Simulation summary

crystal, space group, system, method, ionization energy [eV]
Cu2MgGeSe4, I-42m, "(110) surface, ending in MgGeSe2 over Se, from the bulk band edges", HSE06, 5.7